First-principles data

With r2SCAN, we obtain for B4MnNb5Ru10 (space group P4/m) a formation energy per atom of -0.5 eV per atom.
Calculations on As2CaNi2O8 (space group R-3) with r2SCAN+U yield a formation energy per atom of -1.7 eV per atom.
Calculations on BaAu2BiAs (space group P21/m) with r2SCAN+rVV10 yield a formation energy per atom of -0.6 eV per atom.
Calculations on AgCuMnCl6 (space group P-31c) with r2SCAN+U yield a formation energy per atom of -0.9 eV per atom.
With r2SCAN+rVV10, we obtain for C11H12Cl2N2S2 (space group Fdd2) a formation energy per atom of -0.1 eV per atom.
Calculations on SbOF3 (space group Imma) with r2SCAN+rVV10 yield a formation energy per atom of -2.1 eV per atom.
Calculations on AuIn3Pd4 (space group P4/mmm) with r2SCAN yield a formation energy per atom of -0.5 eV per atom.
Calculations on CaPtAl (space group Pbcm) with r2SCAN yield a formation energy per atom of -1.0 eV per atom.
With r2SCAN, we obtain for ordered Ba0.4Ca0.6 (space group Cmce) a formation energy per atom of 0.1 eV per atom.
Calculations on BaPdRhSn2 (space group P4/nmm) with r2SCAN yield a formation energy per atom of -0.7 eV per atom.
Calculations on CrIrO8Sc2 (space group Cmmm) with r2SCAN yield a formation energy per atom of -2.3 eV per atom.
With r2SCAN+rVV10, we obtain for C15H24N2O4 (space group P1) a formation energy per atom of -0.3 eV per atom.
Calculations on Cu2Ge2La3Ni2Si2 (space group Immm) with r2SCAN yield a formation energy per atom of -0.7 eV per atom.
Calculations on NiPd14Sb (space group Amm2) with r2SCAN yield a formation energy per atom of -0.1 eV per atom.
Calculations on Bi3PuS8Tl3 (space group R-3m) with r2SCAN+rVV10 yield a formation energy per atom of -0.7 eV per atom.
With r2SCAN, we obtain for Ca16Mg3Sn13 (space group Amm2) a formation energy per atom of -0.7 eV per atom.
With r2SCAN, we obtain for VIr3 (space group Pm-3m) a formation energy per atom of -0.5 eV per atom.
With r2SCAN, we obtain for BiCuPd4 (space group C2/m) a formation energy per atom of -0.1 eV per atom.
With r2SCAN, we obtain for Cu2PtZn8 (space group Imm2) a formation energy per atom of -0.2 eV per atom.
With r2SCAN, we obtain for Co9YZn2 (space group P4/mbm) a formation energy per atom of -0.1 eV per atom.
With r2SCAN+U, we obtain for Ga2MnO8Te (space group Cmmm) a formation energy per atom of -1.8 eV per atom.
With r2SCAN, we obtain for CrIrNiW (space group Pmmm) a formation energy per atom of -0.1 eV per atom.
Calculations on CeO6Ra2Ru (space group Fm-3m) with r2SCAN yield a formation energy per atom of -2.7 eV per atom.
With r2SCAN+U, we obtain for CrCsNa2O4 (space group I-42m) a formation energy per atom of -2.0 eV per atom.
Calculations on Eu2Pt7 (space group P63/mmc) with r2SCAN yield a formation energy per atom of -0.8 eV per atom.
With r2SCAN, we obtain for Cd2HfO6Pb (space group R3) a formation energy per atom of -1.9 eV per atom.
Calculations on Ce8C4O3 (space group C2/m) with r2SCAN yield a formation energy per atom of -1.4 eV per atom.
With r2SCAN+U, we obtain for FrNp3O9 (space group P-1) a formation energy per atom of -2.9 eV per atom.
With r2SCAN, we obtain for As4HfNi3PdTiZr (space group Pm) a formation energy per atom of -0.8 eV per atom.
With r2SCAN, we obtain for Ca5Mg2Ga2 (space group Cmce) a formation energy per atom of -0.2 eV per atom.
With r2SCAN, we obtain for BaNpO6Pd (space group P-31c) a formation energy per atom of -2.3 eV per atom.
Calculations on AgCs3O8Te2 (space group P-3m1) with r2SCAN yield a formation energy per atom of -1.3 eV per atom.